DFT results

| crystal | case | theory | remark | +1/0 trap level above the valence band edge of amorphous InGaZnO4 [eV] | thermodynamic transition level (+1/0), energy below the conduction band minimum of amorphous InGaZnO4 [eV] | +1/0 trap level above the valence band edge of amorphous SiO2 [eV] | thermodynamic transition level (+1/0), energy below the conduction band minimum of amorphous SiO2 [eV] |
|---|---|---|---|---|---|---|---|
| In on Si's site near the interface of amorphous SiO2 on amorphous InGaZnO4 | 2.1 Å into the amorphous SiO2 from interface 1, at a site bonded to 4 O | HSE06 | one site in one model; a metastable level; includes a wider rearrangement of the stack; involves a charge at which the stack's own anions bond to each other; not converged with the cell's size; its depth differs with its charge; this method missed its lab check | 1.42 | 1.21 | 1.94 | 5.53 |